First-principles data

crystal & space group & system & functional & remark & total energy relative to the FM-initialised calculation [meV per Ni atom] \\
\hline
Ni-Pd-Ga compound Ni$_2$Pd$_8$Ga & C2/m & (110)-layered antiferromagnetic order & r2SCAN & doubtful: it includes the strain energy of another functional's geometry & 77.97 \\
nickel gallium fluoride NiGaF$_6$ & R$\bar{3}$ & spin-restricted & OFR2 & doubtful: it includes the strain energy of another functional's geometry & 328.8 \\
Pd-Pt-Ni compound PdPtNi$_6$ & P$\bar{6}$m2 & spin-restricted & RPA@PBEsol & doubtful: it includes the strain energy of another functional's geometry & 133.5 \\
lanthanum nickel sulfide LaNi$_2$S$_4$ & I4$_1$/a & spin-restricted & optB88-vdW & doubtful: it includes the strain energy of another functional's geometry & 16.69 \\